Calculated properties

PBEsol on rescaled r²SCAN geometries predicts that MoSi₂ (I4/mmm) has a bulk density of states at the Fermi level of 0.0801 states/(eV atom).